DFT results

| Formula | Theory | Ru-C bond length of the adsorbed species [Å] | C-O bond length of the adsorbed species [Å] | Length of the longest Ru-Cl bond within the adsorbed species [Å] |
|---|---|---|---|---|
| RuCl2(CO) adsorbed on Al/Ru-terminated RuAl(110) | rev-vdW-DF2 | 1.96 | 1.24 | 2.48 |